Calculated properties

DFT (r2SCAN) predicts that AlSb:Ge (F-43m, N_Ge = 2.7×10²⁰ cm⁻³, 1.56% of Sb sites) (regular array of uncharged dopant atoms, r2SCAN+rVV10-optimized cell of the undoped host, spin-orbit effects omitted) (remark: the same calculation in HSE06 missed its lab check) has a computed change in the band gap on doping (between the host-like band edges) of -0.022 eV.